{"compound": "orthorhombic V₅Co", "space_group": "No. 65", "system": "under biaxial strain of +0.75% in the (001) plane", "method": "DFT-r2SCAN", "computed VBM–CBM gap [eV]": 0.0}